Simulation summary

Q: What does AM05 give for Mg4SeTe3 (R3m) (remark: doubtful: it includes the strain energy of another functional's geometry)?
A: The E_f is -0.89 eV per atom.

Task: estimate the PBEsol+D3(BJ) result for Li2BeSiTe4 (I-4).
Answer: E_f -0.43 eV per atom

Q: What does PET-OMat-S (machine-learned potential) give for Ru5Si (Cmmm)?
A: The E_f is -0.01 eV per atom.

Task: estimate the hybrid DFT (HSE06) result for V5Pd (P4/mmm).
Answer: E_f -0.13 eV per atom

Q: What does SevenNet-l3i5 (machine-learned potential) give for Ti2CuIn (P4/mmm)?
A: The E_f is -0.08 eV per atom.

Task: estimate the r2SCAN+D3(BJ) result for Ca2Mg2AsS2Cl (Imm2).
Answer: E_f -1.83 eV per atom

Q: What does RPA@r2SCAN give for V2CoSi2 (Immm)?
A: The E_f is -0.41 eV per atom.

Q: What does mBEEF give for Cu4Zn2Al (I4/mmm) (remark: doubtful: it includes the strain energy of another functional's geometry)?
A: The E_f is -0.06 eV per atom.

Q: What does DFT (r2SCAN) give for Rh2CuSn (P4/mmm)?
A: The E_f is -0.27 eV per atom.

Task: estimate the DFT (r2SCAN) result for CsLiMgO2 (C2/m).
Answer: E_f -2.08 eV per atom

Q: What does DFT (r2SCAN) give for Rb2Cd2SnTe4 (C2/m)?
A: The E_f is -0.77 eV per atom.

Q: What does optB88-vdW give for InAl3N3As (Pm) (remark: doubtful: it includes the strain energy of another functional's geometry)?
A: The E_f is -0.90 eV per atom.

Task: estimate the r2SCAN+D4 result for Bi3O4Cl (P4/mmm).
Answer: E_f -1.40 eV per atom

Q: What does DFT (PBEsol) give for Sn5S3Te2 (C2/m)?
A: The E_f is -0.37 eV per atom.

Q: What does hybrid DFT (HSE06) give for MgZn2CdTeSSe2 (Pm)?
A: The E_f is -0.89 eV per atom.

Task: estimate the DFT (PBEsol) result for BaMg4La (F-43m).
Answer: E_f -0.07 eV per atom